First-principles data

magnesium aluminum tantalum oxide Mg₂AlTaO₆ in R3 by r2SCAN -> optical dielectric constant calculated with r2SCAN 3.55